a-InGaZnO₄ (low density, 4.75 g/cc), O atom (bonded to 1 In and 2 Ga; 2.93 Å from the defect) at an O vacancy holding one H (charge -1; as H on metal; the missing O was bonded to 2 In and 1 Zn; nearest metals In at 2.1 Å, In at 2.1 Å, Zn at 2.2 Å, Zn at 2.7 Å and Zn at 3.6 Å) by r²SCAN (remark: such values missed their lab check; a learned potential made the glass; metals trap two of the electrons, and in HSE06 such forms are almost never as stable as charge +1) => ¹⁷O quadrupolar coupling constant C_Q 5.05 MHz, asymmetry parameter of the nuclear quadrupole interaction 0.32